Calculations on Sn3SiO8 in Cmmm (+3% biaxial strain in the (100) plane) with BLYP yield a hole effective mass m_h* harmonically averaged over directions of 1.755 mₑ.
With r²SCAN+rVV10, we obtain for InBN₂ in #187 (using the GaBN₂ cell parameters) an average nearest-neighbor distance ⟨d_NN⟩ of 1.691 Å and a ⟨d_NN⟩ (In site, 3-fold coordination) of 1.691 Å.
With MACE-MPA-0 (machine-learned potential), we obtain for Ba₃SrO₄ in #221 (ε_[001] = +1.5%, uniaxial) an atomic volume of 21 A^3/atom.
Calculations on Cd5ZnS3Se3 in P3m1 with r2SCAN (remark: without LO-TO splitting) yield a highest Γ-point phonon frequency of 316 cm-1.